Ca2AlSn2 (C2/m); r²SCAN; formation energy -0.56 eV per atom